Simulation summary

| Formula | Space group | System | Method | Remark | Result |
|---|---|---|---|---|---|
| trigonal CuGaSSe | P3m1 | - | DFT (PBE) | - | average DOS within approximately ±0.2 eV of the Fermi level 0.252 states/eV per atom; ⟨vF⟩ 2.347 10⁵ m/s |
| HfTi5N6 | P-1 | C substituting for N (next to 2 Hf and 4 Ti), 1 in 12 | r2SCAN meta-GGA | doubtful: it includes the strain energy of another functional's geometry | energy of substitution 1.6 eV |
| rhombohedral GeSb2Te4 (10-11) | R-3m | film thickness 3.7 Å | DFT (PBE) | - | work function φ 4.9 eV |
| Ga3Al2As3P2 | Cm | - | DFT-LDA | - | ΔEf -0.4 eV atom⁻¹ |